Calculated properties

r²SCAN+rVV10 predicts that Nb2PdS5 (Cmcm) has a magnetic moment of 0.00 Bohr magnetons per atom. r²SCAN+U predicts that KVMoF6 (P42/mmc) has a magnetic moment of 0.00 Bohr magnetons per atom.